hexagonal Ni1 Zn3 Zr2 (P6$_{3}$/mmc) | DFT (r2SCAN) | reflectance (λ = 450 nm) 51 % | reflectance (λ = 550 nm) 52 % | reflectance (λ = 633 nm) 58 % | reflectance (λ = 650 nm) 59 %
Ti8CO3 (C2/m) | DFT (r2SCAN) | reflectance (λ = 450 nm) 45 % | reflectance (λ = 550 nm) 49 % | reflectance (λ = 633 nm) 51 % | reflectance (λ = 650 nm) 52 %
orthorhombic Al1 Fe1 Sc1 (Imma) | DFT (r2SCAN) | reflectance (λ = 450 nm) 48 % | reflectance (λ = 550 nm) 52 % | reflectance (λ = 633 nm) 55 % | reflectance (λ = 650 nm) 55 %
Pt3B (P6322) | DFT (r2SCAN) | reflectance (λ = 450 nm) 51 % | reflectance (λ = 550 nm) 57 % | reflectance (λ = 633 nm) 58 % | reflectance (λ = 650 nm) 59 %